{"compound": "3C-SiC", "system": "vacancy on the C sublattice adjacent to a vacancy on the Si sublattice, 3C polytype, charge +1, spin 3/2, about C3v symmetry, nucleus: Si with 4 C at 1.85 to 1.89 Å, 1.85 Å from the atom with the most spin, mean of 3 alike", "method": "r2SCAN on HSE06 geometries", "remark": "a state with opposed spins is lower; not HSE06's ground state", "spin density integrated over the atom's Voronoi cell [electrons]": 0.006}
{"compound": "diamond cubic Si", "space_group": "Fd3̄m, cubic", "system": "substitutional In adjacent to O at an interstitial site, charge 0, spin 1/2, about Cs symmetry, nucleus: Si with 4 Si at 2.35 to 2.37 Å, 3.73 Å from the atom with the most spin, mean of 2 alike", "method": "r2SCAN on HSE06 geometries", "spin density integrated over the atom's Voronoi cell [electrons]": 0.033}